Computed values

Within r²SCAN, As diffusion along the coincident-site Rh(111)/Al2O3(0001) heterointerface (Al-terminated α-Al2O3) (surface cell ratio 3:1, misorientation 30°, ε1 = -2.2% and ε2 = -2.2% in Al2O3) (remark: this method missed its lab check; an idealized interface; the cell's two interfaces act on each other across the thin layer) is found to have a ΔE_sub of As relative to the most stable As state there of 0.00 eV and a substitutional arsenic–rhodium vacancy pair energy relative to the most stable arsenic state there of 0.11 eV.